First-principles data

Pd (Fm-3m), N migration by the interstitial mechanism, at the highest saddle for diffusion in three dimensions, N next to 3 Pd by r²SCAN (remark: run without spin, though r2SCAN would give the crystal moments) => energy ħω of the lower of the two N modes transverse to the diffusion path (frozen lattice) 79 meV, vibrational quantum of N for the higher of two modes orthogonal to the reaction coordinate (rigid host) 80 meV
carborundum (P6_3mc, no. 186), interstitial Li at the quadruple Shockley stacking fault (4,4) on (0001), 4H polytype, Zhdanov numbers counted towards the Si face, charge +1 by r2SCAN (VASP) (remark: not checked against measurements; uncertain by about 0.01 eV from the potential step across the fault) => ΔE_seg (most stable site in or adjacent to the polar fault vs. the side where the guest is lower in energy, < 0 if bound) 0.066 eV
methylated amorphous SiO2 with 2.8 Si-CH3/nm² and 1.4 OH/nm² (model of SiOCH), reaction Ru(tmm)(CO)3 → Ru(tmm)(CO)2* + CO (Ru(tmm)(CO)3 = tricarbonyl(trimethylenemethane)ruthenium) at a full inhibitor layer of acetic acid (bound by AcOH + OH* → C2H3O2* + H2O; 0.7 per nm²), 1.45 nm² cell by r2SCAN+rVV10 (remark: an unconfirmed saddle; one patch of a glass that a learned potential made; the slab may have a lower form) => reacting Ru···O separation at the transition state 2.71 Å, reacting Ru···C separation at the transition state 2.79 Å
bare (110)-oriented molybdenum surface, C atom (bonded to H, 2 C and Hf; one of 5 alike) of intact adsorbed HfCp(NMe2)3, coverage 0.89 per nm² by PBEsol ΔSCF on r2SCAN+rVV10 geometries (remark: not checked against measurements; the hole is probably overscreened in this small cell; a charge-transfer final state, so the main line may lie higher) => core-level C 1s binding-energy shift (relative to C bonded to H, 2 C and Hf in gaseous HfCp(NMe2)3, after adding the adsorbate-free surface's work function) 0.05 eV
gas-phase reaction SiH4 + HI → SiH3I + H2 by PBE0-D3(BJ)//ωB97X-D3(BJ) => ΔH_rxn at 298 K -65.4 kJ/mol
thermally activated (plasma-free) ALD of Al3Ti on Al3Ti(110) with Al termination, exposures in the order TiF4, AlI3, H2, doses: 10 Pa for 2 s then 100 Pa for 10 s then 100 Pa for 10 s, with 5 s purges by a mean-field microkinetic model on r2SCAN+rVV10//rev-vdW-DF2 (worse than guessing on published processes) (remark: this model missed its lab check; no growth of Al3Ti, with solid AlF3 favoured; that may be false, as this functional puts deposition too far uphill; the outcome rests on a by-product's vapour pressure, which is very unsure) => net growth per cycle (GPC) of Al at 200 °C 0.00 atoms/nm², net growth per cycle (GPC) of Ti at 200 °C 0.00 atoms/nm²
titanium(IV) carbide (Fm-3m, no. 225), vacancy-assisted ruthenium migration, on C's site, paired with a vacancy of C by HSE06 on r2SCAN geometries (remark: not checked against measurements; a hybrid on so coarse a k-mesh is unreliable in a metal; activation energies built on it missed their lab check) => migration barrier in all three dimensions 2.62 eV, maximum saddle-point energy of the dopant-moving jumps, with the lowest dopant–vacancy pair as zero 2.62 eV
extra Cu atom in densified amorphous SiO2, charge 0, mean over cells by r²SCAN (remark: the glass is a bond-switching model) => Q_Bader(Cu) at the initial minimum of the migration path 0.60 e, net spin moment at the start of migration 1 μB, Cu nearest-neighbor distance before migration 1.81 Å, strain energy of the glass in the initial state of migration 5.34 eV
the gas-phase dissociation Ir(Me-amd)(C2H4) → Ir(Me-amd) + C2H4, Me-amd: N,N'-dimethylacetamidinato by B2GP-PLYP-D3(BJ)//ωB97X-D3(BJ) (remark: not checked against measurements) => 0 K bond dissociation energy 2.68 eV
the Si adatom on Si/Ti-terminated Mn5Si3-type Ti5Si3(0001), ideal cut, lowest-energy termination by RPBE (remark: not checked against measurements; uses lower magnetic states in which it wasn't relaxed) => effective formation energy (stoichiometric bulk reference, 300 °C) 1.21 eV
the gas-phase reaction [AgCl]2 → 2 AgCl by ωB97M-V//PBE0-D3(BJ) (remark: not checked against measurements) => dissociation enthalpy ΔH at 298 K 178.9 kJ/mol, Gibbs free energy of reaction at 298 K and 1 bar 138 kJ/mol, Gibbs free energy of reaction at 500 K and 1 bar 109 kJ/mol, Gibbs free energy of reaction at 700 K and 1 bar 81 kJ/mol
CH2OH on the Ru/Si-terminated CsCl-type RuSi(110) surface by rev-vdW-DF2 => total net Bader charge summed over the adsorbate atoms -0.22 e, adsorbate-induced work function change, one adsorbate per 0.97 nm² -0.54 eV, highest harmonic vibrational frequency of the adsorbate 3618 1/cm